Calculated properties

Formula  System  Theory  Remark  Initial-state In 1s binding-energy shift (relative to its element's mean in the defect-free film) [eV]  Initial-state In 1s binding-energy shift (relative to the same atom without the defect) [eV]
a-InGaZnO4 cooled at a rate of 3 × 10¹² K/s  In atom (with a share of the trapped electrons; neighbours O at 2.07, 2.14, 2.20, 2.28 and 2.43 Å; nearest metal In at 2.85 Å; 1.89 Å from the defect) at an O vacancy with one H 2.9 Å away (charge -1; as H on metal; the missing O was bonded to 3 In; the metals nearest to the vacant site are In at 1.9 Å, In at 1.9 Å, In at 2.0 Å, Zn at 2.9 Å and Ga at 3.5 Å)  r2SCAN  not checked against measurements; a learned potential made the glass; metals trap two of the electrons, and in HSE06 such forms are almost never as stable as charge +1; includes a lasting rearrangement of the glass; without the cell's charged background, about 0.2 eV higher per unit of positive charge; with the core hole its sign may differ  0.03  0.42
amorphous In-Ga-Zn oxide (In:Ga:Zn = 2:3:1)  In atom (bonded to 5 O; to 6 O without the defect; 2.80 Å from the defect) at an O vacancy with one H 3.9 Å away (charge -1; as H on metal; the missing O was bonded to 1 In, 2 Ga and 1 Zn; the metals nearest to the vacant site are Zn at 1.5 Å, Ga at 1.8 Å, Ga at 2.1 Å, Zn at 2.6 Å and In at 3.6 Å)  r2SCAN  not checked against measurements; a learned potential made the glass; metals trap two of the electrons, and in HSE06 such forms are almost never as stable as charge +1; without the cell's charged background, about 0.2 eV higher per unit of positive charge; with the core hole its sign may differ  0.01  0.05
amorphous In-Ga-Zn oxide (In:Ga:Zn = 2:1:1)  In atom (with a share of the trapped electrons; neighbours O at 2.11, 2.18, 2.24, 2.33 and 2.38 Å; nearest metal Ga at 2.65 Å; 1.95 Å from the defect) at an O vacancy with one H 2.9 Å away (charge -1; as H on metal; the missing O was bonded to 2 In, 1 Ga and 1 Zn; the metals nearest to the vacant site are Ga at 1.6 Å, In at 1.9 Å, Zn at 2.3 Å, In at 2.3 Å and Zn at 3.0 Å)  r2SCAN  not checked against measurements; a learned potential made the glass; it may ionize in a larger cell; metals trap two of the electrons, and in HSE06 such forms are almost never as stable as charge +1; without the cell's charged background, about 0.2 eV higher per unit of positive charge; with the core hole its sign may differ  -0.12  0.25
amorphous InZnO_x (In/Zn = 2/1)  In atom (bonded to 5 O; 3.07 Å from the defect) at interstitial H (charge -1; as H on metal; nearest metals Zn at 1.6 Å, Zn at 1.8 Å, Zn at 2.9 Å, In at 2.9 Å and In at 3.1 Å)  r2SCAN  not checked against measurements; a learned potential made the glass; usually not the lowest form at this charge; without the cell's charged background, about 0.2 eV higher per unit of positive charge; with the core hole its sign may differ  0.01  0.11
amorphous InGaO_x (In/Ga = 3/1)  In atom (bonded to 5 O; 3.41 Å from the defect) at an O vacancy (charge 0; the missing O was bonded to 2 In and 1 Ga; nearest metals In at 1.9 Å, In at 2.1 Å, Ga at 2.1 Å, In at 3.4 Å and In at 3.5 Å)  r2SCAN  not checked against measurements; a learned potential made the glass; it may ionize in a larger cell; with the core hole its sign may differ  0.10  0.05
amorphous In2O3  In atom (neighbours O at 2.08, 2.09, 2.17, 2.20, 2.25 and 2.42 Å; nearest metal In at 3.07 Å; 2.6 Å from the defect) at interstitial H (charge +1; as a hydroxyl; nearest metals In at 2.5 Å, In at 2.6 Å, In at 2.7 Å, In at 2.8 Å and In at 2.9 Å)  r2SCAN  not checked against measurements; a learned potential made the glass; without the cell's charged background, about 0.2 eV higher per unit of positive charge; with the core hole its sign may differ  0.24  0.21
a-In–Ga–Zn–O with cation ratio In:Ga:Zn = 4:1:1  In atom (bonded to 5 O; 3.70 Å from the defect) at an O vacancy holding two H (charge 0; as two H on metals; the missing O was bonded to 3 In; nearest metals In at 2.1 Å, In at 2.2 Å, In at 2.2 Å, In at 3.0 Å and In at 3.4 Å)  r2SCAN  not checked against measurements; a learned potential made the glass; with the core hole its sign may differ  0.23  0.04
a-In–Ga–Zn–O with cation ratio In:Ga:Zn = 1:4:1  In atom (neighbours O at 2.05, 2.08, 2.12, 2.19 and 2.26 Å; nearest metal Zn at 3.04 Å; 2.79 Å from the defect) at an O vacancy (charge +2; the missing O was bonded to 2 In and 1 Ga; nearest metals In at 2.3 Å, Ga at 2.7 Å, In at 2.8 Å, Ga at 3.1 Å and Ga at 3.3 Å)  r2SCAN  not checked against measurements; a learned potential made the glass; without the cell's charged background, about 0.2 eV higher per unit of positive charge; with the core hole its sign may differ  -0.06  0.30
a-In–Ga–Zn–O with cation ratio In:Ga:Zn = 1:1:2  In atom (with a share of the trapped electrons; neighbours O at 2.12, 2.16, 2.30 and 2.32 Å; nearest metal Ga at 2.66 Å; 1.63 Å from the defect) at an O vacancy holding one H (charge -1; as H on metal; the missing O was bonded to 1 In, 1 Ga and 2 Zn; nearest metals In at 1.6 Å, Ga at 1.6 Å, Zn at 2.5 Å, Ga at 2.9 Å and Zn at 2.9 Å)  r2SCAN  not checked against measurements; a learned potential made the glass; metals trap two of the electrons, and in HSE06 such forms are almost never as stable as charge +1; without the cell's charged background, about 0.2 eV higher per unit of positive charge; with the core hole its sign may differ  0.01  0.05
a-In–Ga–Zn–O with cation ratio In:Ga:Zn = 10:1:1  In atom (bonded to 5 O; 3.79 Å from the defect) at an O vacancy with one H 3.1 Å away (charge -1; as H on metal; the missing O was bonded to 4 In; the metals nearest to the vacant site are In at 1.7 Å, In at 1.9 Å, In at 2.2 Å, In at 3.1 Å and In at 3.7 Å)  r2SCAN  not checked against measurements; a learned potential made the glass; it may ionize in a larger cell; metals trap two of the electrons, and in HSE06 such forms are almost never as stable as charge +1; without the cell's charged background, about 0.2 eV higher per unit of positive charge; with the core hole its sign may differ  0.39  -0.19
amorphous InGaO_x (In/Ga = 1/1)  In atom (bonded to 5 O; 3.74 Å from the defect) at an O vacancy (charge +2; the missing O was bonded to 1 In and 2 Ga; nearest metals Ga at 1.7 Å, Ga at 1.8 Å, In at 2.1 Å, Ga at 2.9 Å and Ga at 3.2 Å)  r2SCAN  not checked against measurements; a learned potential made the glass; includes a lasting rearrangement of the glass; without the cell's charged background, about 0.2 eV higher per unit of positive charge; with the core hole its sign may differ  -0.14  -0.19
amorphous InZnO_x (In/Zn = 5/1)  In atom (bonded to 5 O; 2.69 Å from the defect) at an O vacancy holding two H (charge +2; as one H on metal and a hydroxyl; the missing O was bonded to 3 In; nearest metals In at 1.9 Å, In at 2.2 Å, In at 2.7 Å, In at 3.1 Å and In at 3.3 Å)  r2SCAN  not checked against measurements; a learned potential made the glass; without the cell's charged background, about 0.2 eV higher per unit of positive charge; with the core hole its sign may differ  0.14  0.20
amorphous InZnO_x (In/Zn = 1/5)  In atom (bonded to 6 O; to 5 O without the defect; 3.19 Å from the defect) at interstitial H (charge -1; as a hydroxyl; nearest metals Zn at 2.4 Å, Zn at 2.4 Å, Zn at 2.6 Å, Zn at 2.8 Å and In at 2.9 Å)  r2SCAN  not checked against measurements; a learned potential made the glass; it may ionize in a larger cell; metals trap two of the electrons, and in HSE06 such forms are almost never as stable as charge +1; without the cell's charged background, about 0.2 eV higher per unit of positive charge; with the core hole its sign may differ  0.26  0.00
a-In–Ga–Zn–O with cation ratio In:Ga:Zn = 2:1:3  In atom (bonded to 6 O; 3.76 Å from the defect) at interstitial H (charge +1; as a hydroxyl; nearest metals Zn at 2.2 Å, Zn at 2.4 Å, Zn at 2.4 Å, Zn at 2.5 Å and Zn at 3.2 Å)  r2SCAN  not checked against measurements; a learned potential made the glass; includes a lasting rearrangement of the glass; without the cell's charged background, about 0.2 eV higher per unit of positive charge; with the core hole its sign may differ  -0.07  -0.10
a-In–Ga–Zn–O with cation ratio In:Ga:Zn = 1:1:4  In atom (bonded to 5 O; to 6 O without the defect; 2.44 Å from the defect) at an O vacancy (charge +2; the missing O was bonded to 1 In and 3 Zn; nearest metals Zn at 1.8 Å, Zn at 2.0 Å, Zn at 2.2 Å, In at 2.4 Å and Ga at 3.5 Å)  r2SCAN  not checked against measurements; a learned potential made the glass; without the cell's charged background, about 0.2 eV higher per unit of positive charge; with the core hole its sign may differ  -0.41  0.25
amorphous InGaO_x (In/Ga = 2/1)  In atom (bonded to 5 O; 3.37 Å from the defect) at interstitial H (charge -1; as H on metal; nearest metals Ga at 1.7 Å, In at 1.9 Å, Ga at 3.0 Å, In at 3.2 Å and In at 3.4 Å)  r2SCAN  not checked against measurements; a learned potential made the glass; the structure isn't a minimum in HSE06; usually not the lowest form at this charge; without the cell's charged background, about 0.2 eV higher per unit of positive charge; with the core hole its sign may differ  -0.52  -0.26
a-In–Ga–Zn–O with cation ratio In:Ga:Zn = 3:2:1  In atom (bonded to 5 O; 2.73 Å from the defect) at interstitial H (charge +1; as a hydroxyl; nearest metals Ga at 2.5 Å, In at 2.6 Å, In at 2.7 Å, In at 2.8 Å and In at 2.8 Å)  r2SCAN  not checked against measurements; a learned potential made the glass; without the cell's charged background, about 0.2 eV higher per unit of positive charge; with the core hole its sign may differ  0.32  0.14
amorphous In-Ga-Zn oxide (In:Ga:Zn = 4:2:3)  In atom (bonded to 5 O; 3.46 Å from the defect) at an O vacancy (charge 0; the missing O was bonded to 2 In and 1 Zn; nearest metals In at 1.8 Å, Zn at 2.0 Å, In at 2.1 Å, In at 3.5 Å and Ga at 3.5 Å)  r2SCAN  not checked against measurements; a learned potential made the glass; with the core hole its sign may differ  0.59  0.04
a-In–Ga–Zn–O with cation ratio In:Ga:Zn = 3:1:1  In atom (bonded to 6 O; to 5 O without the defect; 3.85 Å from the defect) at an O vacancy (charge 0; the missing O was bonded to 2 In and 2 Zn; nearest metals In at 1.6 Å, In at 1.8 Å, Zn at 2.3 Å, Zn at 2.5 Å and Zn at 3.2 Å)  r2SCAN  not checked against measurements; a learned potential made the glass; includes a lasting rearrangement of the glass; with the core hole its sign may differ  -0.16  -0.22
amorphous InZnO_x (In/Zn = 1/3)  In atom (neighbours O at 2.11, 2.12, 2.13, 2.17 and 2.23 Å; nearest metal In at 3.15 Å; 3.25 Å from the defect) at interstitial H (charge +1; as a hydroxyl; nearest metals Zn at 2.3 Å, Zn at 2.4 Å, In at 2.7 Å, Zn at 2.9 Å and Zn at 3.2 Å)  r2SCAN  not checked against measurements; a learned potential made the glass; includes a lasting rearrangement of the glass; without the cell's charged background, about 0.2 eV higher per unit of positive charge; with the core hole its sign may differ  0.03  0.14
amorphous In-Ga-Zn oxide (In:Ga:Zn = 1:2:1)  In atom (bonded to 5 O; 3.59 Å from the defect) at an O vacancy (charge 0; the missing O was bonded to 2 Ga and 1 Zn; nearest metals Ga at 1.6 Å, Ga at 1.9 Å, Zn at 2.6 Å, Ga at 3.0 Å and Ga at 3.1 Å)  r2SCAN  not checked against measurements; a learned potential made the glass; with the core hole its sign may differ  -0.38  0.04
a-In–Ga–Zn–O with cation ratio In:Ga:Zn = 5:1:6  In atom (with a share of the trapped electrons; neighbours O at 2.08, 2.17, 2.23 and 2.39 Å; nearest metal In at 2.96 Å; 3.98 Å from the defect) at an O vacancy holding one H (charge -1; as H on metal; the missing O was bonded to 4 Zn; nearest metals Zn at 1.8 Å, Zn at 1.9 Å, Zn at 2.1 Å, Zn at 2.1 Å and Ga at 3.5 Å)  r2SCAN  not checked against measurements; a learned potential made the glass; it may ionize in a larger cell; metals trap two of the electrons, and in HSE06 such forms are almost never as stable as charge +1; without the cell's charged background, about 0.2 eV higher per unit of positive charge; with the core hole its sign may differ  -0.19  -0.09